Simulation summary

Calculations on the Co-substituted Σ5 (210)[001] STGB (Ru site) of CsCl-type RuAl (number of solute atoms per unit GB area = 2.51 nm⁻²) with r2SCAN meta-GGA yield a minimum Co–Al separation of 2.40 Å, a minimum Co–Ru separation of 2.48 Å, a closest Co-Co approach of 2.98 Å, an extra boundary-normal displacement of the grains compared with the clean boundary (positive = expansion) of -0.06 Å and a local magnetic moment on the Co solute of 2.13 Bohr magnetons.
With LAK on r2SCAN geometries, we obtain for a Ga atom (bonded to 4 O at 1.82 to 1.90 Å) (the lower in coupling of 2 such) in a-InGaO (In:Ga = 1:5) (melt-quench model no. 7, without defects) (remark: such values missed their lab check; a learned potential made the glass) a C_Q(⁷¹Ga) of 21.8 MHz.
Calculations on the reactant complex of the gas-phase insertion Mo((CH3)3CN)2Cl2 + SiCl2 → Mo((CH3)3CN)2(SiCl3)Cl (spin multiplicity 1) with ωB97X-D3(BJ) yield an entropy with respect to the infinitely separated reactants (298 K, 1 bar) of -181.9 J/(mol K), a Mo–Cl distance for the extra bond between the two reactants of 2.62 Å, a bond order (Mayer) of the additional Mo···Cl bonding interaction between the reactants of 0.46 and a net charge of the first reactant fragment from Hirshfeld population analysis of 0.12 e.
With optB86b-vdW, we obtain for a 6-layer stack of WS2 in AbA CaC AbA BcB CaC AbA stacking (sites lettered from the bottom, anions in capitals) (remark: not checked against measurements) a lattice parameter fixed to that of the isolated monolayer of 3.168 Å, an electrostatic potential step Δφ across the slab (vacuum above minus below) of -173.0 mV and an out-of-plane 2D polarisation (positive upwards) of -1.532 pC/m.